{"compound": "BaCuInS₃", "space_group": "#63", "method": "r2SCAN shifted to the HSE06 gap", "static refractive index n(0)": 2.60, "optical dielectric constant": 6.75, "refractive index at 589 nm": 2.78, "birefringence Δn at long wavelengths": 0.069, "birefringence at 589 nm": 0.268, "E_onset (direct absorption, α = 1/μm) [eV]": 1.58}